We ran DFT-r2SCAN on Cu7Ge3 in C2/m and found that its density of electronic states at ε_F is 0.29 per eV per atom. We ran DFT-r2SCAN on YIrAl2 in Cmcm and found that its CIELAB lightness is 78, its CIE 1976 a* coordinate is 1, its colour coordinate b* is 8 and its C*_ab is 8. When La4Ir2Cu in C2/m is calculated with DFT-r2SCAN, the C11 is 62.9 GPa, the C12 is 38.3 GPa, the C13 is 39.1 GPa, the C22 is 83.4 GPa, the C23 is 46.0 GPa and the C33 is 70.7 GPa. When HfFe4B in P6/mmm is calculated with DFT-r2SCAN, the mean Bader effective charge Q_B of Hf is 1.65 e, the mean Bader effective charge Q_B of Fe is -0.21 e and the mean Bader effective charge Q_B of B is -0.82 e. We ran DFT-r2SCAN on BaPd3Si in Imma and found that its imaginary part of the interband dielectric function at 3 eV is 9.7 and its imaginary part of the interband dielectric function at 5 eV is 4.7. We ran DFT-r2SCAN on SrRh3Al2 in P6/mmm and found that its V_zz at the Sr nucleus is 5.20 ×10²¹ V/m², its EFG asymmetry parameter η at the Sr site is 0.00, its unsigned quadrupole coupling constant (QCC) of Sr is 38.3 MHz, its highest ν_NQR(Sr) is 6.39 MHz, its V_zz at the Rh nucleus is 8.08 ×10²¹ V/m² and its EFG asymmetry parameter η at the Rh site is 0.98. We ran r2SCAN+U shifted to the HSE06 gap on Co3V2O8 in Cmc21 and found that its direct absorption edge (α = 1 μm⁻¹) is 3.41 eV, its computed E_onset − E_g is 0.10 eV, its direct absorption edge (α = 10 μm⁻¹) is 3.57 eV, its direct absorption coefficient at 589 nm is 0.00 per μm and its η_max of an ideal 0.5 μm thick solar cell (direct transitions only) is 1.7 %. We ran DFT-HSE06 on Mg3MnO4 in I4/mmm and found that its computed direct gap E_g^dir is 3.92 eV. We ran DFT-r2SCAN on Y4NiGe8 in Pmm2 and found that its formation energy is -0.7 eV atom⁻¹. We ran r2SCAN+rVV10 on CdS in P63mc and found that its splitting of the top two valence bands is 0.00 eV. When MgCoP2O7 in P-1 is calculated with r2SCAN+U, the bulk modulus B is 117 GPa. We ran r2SCAN shifted to the HSE06 gap on CaY2SnO6 in R-3 and found that its refractive index extrapolated to infinite wavelength is 1.88, its optical permittivity ε_opt is 3.53, its index of refraction n for 589 nm light is 1.91, its optical anisotropy Δn in the long-wavelength limit is 0.043, its Δn at 589 nm is 0.045 and its Abbe number (ν_d) is 44. When Al2WO6 in P42/mnm is calculated with DFT-r2SCAN, the G is 144 GPa, the modulus of elasticity is 361 GPa, the Poisson's ratio ν is 0.25, the mass density is 6.40 g/cm3, the bulk modulus under hydrostatic loading is 239 GPa and the Ranganathan–Ostoja-Starzewski anisotropy index is 0.94. We ran r2SCAN+U+rVV10 on Rb4FeTeCl12 in P4/mmm and found that its density of electronic states at ε_F is 0.32 per eV per atom. When KAgYBr5 in C2/c is calculated with r2SCAN+rVV10, the formation energy is -1.6 eV atom⁻¹. When KSb2 in C2/m is calculated with r2SCAN+rVV10, the computed band gap is 0.5 eV.